First-principles data

HSE06-D3(BJ)//r²SCAN+rVV10 gives the etch step (*Ge)3Ge(CH3) + HCl(g) → (*Ge)2GeCl(CH3) + *GeH (HCl breaking the Ge-Ge back bond) on Ge(111), with one H on each top Ge atom (1.25 nm² cell) (remark: not checked against measurements) an adsorption energy E_ads prior to reaction, with negative values for exothermic adsorption of -0.20 eV and a reaction energy from the separated reactants to the product of 0.50 eV. r²SCAN+rVV10 predicts that the ligand transfer F* + SiBr4 → Br* + SiFBr3, which hands Br to a top Al atom (originally bonded to 5 F) on α-AlF3(01-12) at the pentacoordinated surface site (surface unit cell of 1.92 nm²) (remark: not checked against measurements) has an adsorption energy E_ads prior to reaction, with negative values for exothermic adsorption of -0.75 eV and a reaction energy before product desorption, relative to the separated reactants of -0.52 eV. r²SCAN+rVV10 gives the etch step PF3(g) → F (on 1 Si) + PF2 (on 1 Si), with the surface's Si-Si and Si-Si parted, and Si-Si formed (PF3 breaking its P-F bond) on Si(111)-(2×2) adatom and rest-atom structure, clean (surface unit cell of 1.54 nm²) (remark: not checked against measurements) an adsorption energy E_ads prior to reaction, with negative values for exothermic adsorption of -0.35 eV, a reaction energy from the separated reactants to the product of -1.82 eV and a ΔE_rxn for the same dissociation from isolated reactants to the lowest-energy product located (not necessarily the bonding shown in the equation) of -2.08 eV. r²SCAN+rVV10 predicts that the reaction N2H4 → NHNH2* + H* (dissociative adsorption) on clean wurtzite ZnO(10-10) surface (surface cell area 1.34 nm²) (remark: not checked against measurements) has an E_ads of the unreacted molecule (negative = bound) of -1.98 eV and a reaction energy relative to the separated reactants of -1.72 eV. RPBE//r²SCAN+rVV10 predicts that the reaction H(g) + F* → HF(g) (abstraction by a radical) at a surface Si atom at a step's edge on otherwise H-terminated 4H-SiC(000-1) with bilayer steps (H* on an Si next to the site, 2.62 nm² cell) (remark: not checked against measurements) has an E_ads of the unreacted molecule (negative = bound) of 0.08 eV, a reaction energy ΔE, separated reactants → adsorbed products (before desorption) of 0.10 eV and an E_des of the gaseous product of 0.22 eV. ωB97M-V//r²SCAN+rVV10 predicts that the reaction O-H* + ZnEt2 → O-ZnEt* + C2H6 (first ligand exchange) on chlorinated α-Al2O3(0001) (terminal Cl: 5.1 per nm², bridging OH: 5.1 per nm²) (surface cell area 1.37 nm²) (remark: not checked against measurements) has an E_ads of the unreacted molecule (negative = bound) of -0.43 eV, a reaction energy with both reactants and products at infinite separation of -1.46 eV, a reaction energy ΔE, separated reactants → separated products, at the most favorable site found of -1.78 eV, a reaction energy ΔE, separated reactants → adsorbed products (before desorption) of -1.66 eV and an E_des of the gaseous product of 0.20 eV. RPBE//r²SCAN+rVV10 predicts that the etch step (*O)SiF3 + CF3(g) → *O• + SiF3(CF3)(g) (CF3• breaking the last Si-O back bond, from the Si side; once the site has reacted with 2 HF) on F-terminated α-cristobalite SiO2(101) (4.9 F nm⁻²) (1.63 nm² supercell) (remark: not checked against measurements) has an adsorption energy ΔE_ads of the unreacted species (more negative = more strongly bound) of 0.15 eV, an E_rxn (non-interacting products minus non-interacting reactants) of 1.91 eV, an energy of the adsorbed products relative to the separated reactants of 2.03 eV and a desorption energy of the gas-phase product of -0.13 eV. HSE06-D3(BJ)//r²SCAN+rVV10 predicts that the reaction Al(CH3)3(g) + NH2* → NH(Al(CH3)2)* + CH4(g) (exchange with a surface group; the two bonds swap partners) at a surface Al atom on H-precovered AlN(0001), reaction site excepted (θ(H) = 3/4, H adsorbed on a neighbouring Al atom, in-plane cell area 1.00 nm²) (remark: not checked against measurements; the surface rearranged as it relaxed) has an E_ads of the unreacted molecule (negative = bound) of -1.99 eV. HSE06-D3(BJ)//r²SCAN+rVV10 predicts that the reaction Si2H6(g) → SiH3* + SiH3* (dissociative adsorption; SiH3 goes to the Ga atom and SiH3 to the As atom) at a threefold atom at the trench's edge and the dimer atom that it bears (bare Ga and bare As) on clean GaAs(001)-β2(2×4) (2.55 nm² cell) (remark: not checked against measurements) has an E_ads of the unreacted molecule (negative = bound) of -0.82 eV and a reaction energy relative to the separated reactants of -1.40 eV. HSE06-D3(BJ)//r²SCAN+rVV10 predicts that the reaction N-H* + TiBr4 → N-TiBr3* + HBr (first ligand exchange) on β-Si3N4(0001) with 6.0 NH2 and 6.0 NH per nm² (1.50 nm² cell) (remark: not checked against measurements) has a binding energy of the reactant to the surface (negative if bound) of -1.24 eV, an E_rxn (non-interacting reactants to non-interacting products) of -0.32 eV, a ΔE (separated reactants → adsorbed products, before desorption) of -0.53 eV and a desorption energy E_des of the gaseous product of 0.21 eV. rev-vdW-DF2//r²SCAN+rVV10 gives the reaction O-H* + AlMe3 → O-AlMe2* + CH4 (first ligand exchange) on hydroxylated β-Ga2O3 substrate, (010) face, OH site density 5.8 nm^-2 (terminal) and 5.8 nm^-2 (bridging) (surface cell area 1.37 nm²) (remark: not checked against measurements) an E_ads of the unreacted molecule (negative = bound) of -1.31 eV, a reaction energy with both reactants and products at infinite separation of -2.79 eV, a reaction energy ΔE, separated reactants → separated products, at the most favorable site found of -2.86 eV, a reaction energy ΔE, separated reactants → adsorbed products (before desorption) of -2.94 eV and an E_des of the gaseous product of 0.15 eV. rev-vdW-DF2//r²SCAN+rVV10 gives the ligand transfer F* + SOCl2 → Cl* + SOFCl, which hands Cl to a top Al atom (originally bonded to 4 F and 2 O) on non-crystalline AlOF (surface unit cell of 1.39 nm²) (remark: not checked against measurements; one site of one small amorphous model; the starting site has a lower form) an adsorption energy E_ads prior to reaction, with negative values for exothermic adsorption of -0.73 eV, an energy of the separated products relative to the separated reactants of 0.34 eV and a reaction energy before product desorption, relative to the separated reactants of 0.56 eV.